{"compound": "HN(CH3)2 adsorbed on Mo/Si-terminated tetragonal MoSi2(110)", "method": "detailed balance with unit sticking on rev-vdW-DF2", "remark": "this method missed its lab check on binding energies", "log10 k_des (s⁻¹) at 200 °C": 3.5, "log10 k_des (s⁻¹) at 300 °C": 5.8, "log10 k_des (s⁻¹) at 400 °C": 7.4}
{"compound": "CH2CO adsorbed on Ni-terminated δ-Ni2Si(100) (axes b < a < c)", "method": "detailed balance with unit sticking on rev-vdW-DF2", "remark": "this method missed its lab check on binding energies", "log10 k_des (s⁻¹) at 200 °C": 3.0, "log10 k_des (s⁻¹) at 300 °C": 5.5, "log10 k_des (s⁻¹) at 400 °C": 7.2}
{"compound": "MoOBr4 adsorbed on Mo(110)", "method": "detailed balance with unit sticking on rev-vdW-DF2", "remark": "this method missed its lab check on binding energies; some starts fell apart, so it may be short-lived", "log10 k_des (s⁻¹) at 200 °C": -51.0, "log10 k_des (s⁻¹) at 300 °C": -39.1, "log10 k_des (s⁻¹) at 400 °C": -30.7}
{"compound": "C2H4 adsorbed on Co/Si-terminated CoSi(100)", "method": "detailed balance with unit sticking on rev-vdW-DF2", "remark": "this method missed its lab check on binding energies", "log10 k_des (s⁻¹) at 200 °C": 2.9, "log10 k_des (s⁻¹) at 300 °C": 5.2, "log10 k_des (s⁻¹) at 400 °C": 6.8}
{"compound": "CH3CH(CH3)NCHCH3 on Ni/Si-terminated NiSi(111)", "method": "detailed balance with unit sticking on optB88-vdW//rev-vdW-DF2", "remark": "the same calculation in rev-vdW-DF2 missed its lab check on binding energies", "log10 k_des (s⁻¹) at 200 °C": -3.5, "log10 k_des (s⁻¹) at 300 °C": 0.4, "log10 k_des (s⁻¹) at 400 °C": 3.2}
{"compound": "Al(N(CH3)2)2F on Al-terminated RuAl(100)", "method": "detailed balance with unit sticking on RPBE//rev-vdW-DF2", "remark": "the same calculation in rev-vdW-DF2 missed its lab check on binding energies", "log10 k_des (s⁻¹) at 200 °C": 0.5, "log10 k_des (s⁻¹) at 300 °C": 3.9, "log10 k_des (s⁻¹) at 400 °C": 6.3}
{"compound": "SiF3CH3/TaSi2(10-12) (Si-terminated)", "method": "detailed balance with unit sticking on r2SCAN+rVV10//rev-vdW-DF2", "remark": "the same calculation in rev-vdW-DF2 missed its lab check on binding energies", "log10 k_des (s⁻¹) at 200 °C": 12.3, "log10 k_des (s⁻¹) at 300 °C": 12.7, "log10 k_des (s⁻¹) at 400 °C": 13.0}
{"compound": "HCHO/W(110) adsorption system", "method": "detailed balance with unit sticking on r2SCAN+rVV10//rev-vdW-DF2", "remark": "the same calculation in rev-vdW-DF2 missed its lab check on binding energies", "log10 k_des (s⁻¹) at 200 °C": -12.6, "log10 k_des (s⁻¹) at 300 °C": -7.4, "log10 k_des (s⁻¹) at 400 °C": -3.8}
{"compound": "Al(acac)(CH3)2 adsorbed on Al/Rh-terminated RhAl(110)", "system": "acac: acetylacetonate", "method": "detailed balance with unit sticking on optB88-vdW//rev-vdW-DF2", "remark": "the same calculation in rev-vdW-DF2 missed its lab check on binding energies", "log10 k_des (s⁻¹) at 200 °C": 4.9, "log10 k_des (s⁻¹) at 300 °C": 7.8, "log10 k_des (s⁻¹) at 400 °C": 9.8}
{"compound": "SiO/Mo3Si(110) (Si-terminated)", "method": "detailed balance with unit sticking on optB88-vdW//rev-vdW-DF2", "remark": "the same calculation in rev-vdW-DF2 missed its lab check on binding energies", "log10 k_des (s⁻¹) at 200 °C": -9.8, "log10 k_des (s⁻¹) at 300 °C": -5.3, "log10 k_des (s⁻¹) at 400 °C": -2.1}
{"compound": "Co(iPr-amd)2 adsorbed on Si-terminated CoSi2(111)", "system": "iPr-amd: N,N'-diisopropylacetamidinate", "method": "detailed balance with unit sticking on rev-vdW-DF2", "remark": "this method missed its lab check on binding energies", "log10 k_des (s⁻¹) at 200 °C": -4.9, "log10 k_des (s⁻¹) at 300 °C": -0.1, "log10 k_des (s⁻¹) at 400 °C": 3.2}
{"compound": "cyclo[CH2CH2CH2CH2CH2CH2CH2CH2] ring adsorbed on Si-terminated IrSi(011) (b < a < c setting)", "method": "detailed balance with unit sticking on r2SCAN+rVV10//rev-vdW-DF2", "remark": "the same calculation in rev-vdW-DF2 missed its lab check on binding energies", "log10 k_des (s⁻¹) at 200 °C": 8.9, "log10 k_des (s⁻¹) at 300 °C": 10.1, "log10 k_des (s⁻¹) at 400 °C": 11.0}
{"compound": "H2O/Al3Ta(110) (Al-terminated)", "method": "detailed balance with unit sticking on r2SCAN+rVV10//rev-vdW-DF2", "remark": "the same calculation in rev-vdW-DF2 missed its lab check on binding energies", "log10 k_des (s⁻¹) at 200 °C": 8.9, "log10 k_des (s⁻¹) at 300 °C": 10.0, "log10 k_des (s⁻¹) at 400 °C": 10.6}
{"compound": "CH3CCH/Mo5Si3(110) (Si-terminated)", "method": "detailed balance with unit sticking on RPBE//rev-vdW-DF2", "remark": "the same calculation in rev-vdW-DF2 missed its lab check on binding energies", "log10 k_des (s⁻¹) at 200 °C": -0.4, "log10 k_des (s⁻¹) at 300 °C": 2.7, "log10 k_des (s⁻¹) at 400 °C": 5.0}
{"compound": "BH2N(C(CH3)(NCH(CH3)2))(CH(CH3)2) adsorbed on Cu(111)", "method": "detailed balance with unit sticking on rev-vdW-DF2", "remark": "this method missed its lab check on binding energies", "log10 k_des (s⁻¹) at 200 °C": 9.1, "log10 k_des (s⁻¹) at 300 °C": 10.9, "log10 k_des (s⁻¹) at 400 °C": 12.2}
{"compound": "HCl on the Si-terminated PtSi(011) surface (axes b < a < c)", "method": "detailed balance with unit sticking on r2SCAN+rVV10//rev-vdW-DF2", "remark": "the same calculation in rev-vdW-DF2 missed its lab check on binding energies", "log10 k_des (s⁻¹) at 200 °C": 11.6, "log10 k_des (s⁻¹) at 300 °C": 11.9, "log10 k_des (s⁻¹) at 400 °C": 12.1}
{"compound": "AlH2Cl/Ru(0001) adsorption system", "method": "detailed balance with unit sticking on rev-vdW-DF2", "remark": "this method missed its lab check on binding energies", "log10 k_des (s⁻¹) at 200 °C": -20.9, "log10 k_des (s⁻¹) at 300 °C": -14.4, "log10 k_des (s⁻¹) at 400 °C": -9.9}
{"compound": "NO/Ir(111) adsorption system", "method": "detailed balance with unit sticking on r2SCAN+rVV10//rev-vdW-DF2", "remark": "the same calculation in rev-vdW-DF2 missed its lab check on binding energies", "log10 k_des (s⁻¹) at 200 °C": -6.6, "log10 k_des (s⁻¹) at 300 °C": -2.6, "log10 k_des (s⁻¹) at 400 °C": 0.2}
{"compound": "O2/Co(0001) adsorption system", "method": "detailed balance with unit sticking on r2SCAN+rVV10//rev-vdW-DF2", "remark": "the same calculation in rev-vdW-DF2 missed its lab check on binding energies; its magnetic state may differ from rev-vdW-DF2's; some starts fell apart, so it may be short-lived", "log10 k_des (s⁻¹) at 200 °C": 7.2, "log10 k_des (s⁻¹) at 300 °C": 8.7, "log10 k_des (s⁻¹) at 400 °C": 9.7}
{"compound": "Al(N,N'-dimethylacetamidinate)Cl2 fragment on Al/Sc-terminated Al3Sc(111)", "system": "Me-amd: N,N'-dimethylacetamidinate", "method": "detailed balance with unit sticking on r2SCAN+rVV10//rev-vdW-DF2", "remark": "the same calculation in rev-vdW-DF2 missed its lab check on binding energies; a pose with a barely broken bond is lower; some starts fell apart, so it may be short-lived", "log10 k_des (s⁻¹) at 200 °C": 4.2, "log10 k_des (s⁻¹) at 300 °C": 6.8, "log10 k_des (s⁻¹) at 400 °C": 8.5}
{"compound": "SiF3I/NiSi2(111) (Si-terminated)", "method": "detailed balance with unit sticking on rev-vdW-DF2", "remark": "this method missed its lab check on binding energies", "log10 k_des (s⁻¹) at 200 °C": 13.3, "log10 k_des (s⁻¹) at 300 °C": 13.7, "log10 k_des (s⁻¹) at 400 °C": 13.9}
{"compound": "Al(CH3CH(CH2)CH3)2F on Al-terminated Al3Ti(110)", "method": "detailed balance with unit sticking on rev-vdW-DF2", "remark": "this method missed its lab check on binding energies; some starts fell apart, so it may be short-lived", "log10 k_des (s⁻¹) at 200 °C": 2.4, "log10 k_des (s⁻¹) at 300 °C": 5.2, "log10 k_des (s⁻¹) at 400 °C": 7.2}
{"compound": "Al(CH3CH(CH2)CH3)2(Me-amd) adsorbed on Al-terminated θ-CuAl2(001)", "system": "Me-amd: N,N'-dimethylacetamidinate", "method": "detailed balance with unit sticking on optB88-vdW//rev-vdW-DF2", "remark": "the same calculation in rev-vdW-DF2 missed its lab check on binding energies", "log10 k_des (s⁻¹) at 200 °C": 0.0, "log10 k_des (s⁻¹) at 300 °C": 3.9, "log10 k_des (s⁻¹) at 400 °C": 6.6}
{"compound": "ScI3(ads) on the mixed Sc–Si termination of ScSi(010) (unit cell edges c < a < b)", "method": "detailed balance with unit sticking on rev-vdW-DF2", "remark": "this method missed its lab check on binding energies", "log10 k_des (s⁻¹) at 200 °C": -26.2, "log10 k_des (s⁻¹) at 300 °C": -18.6, "log10 k_des (s⁻¹) at 400 °C": -13.3}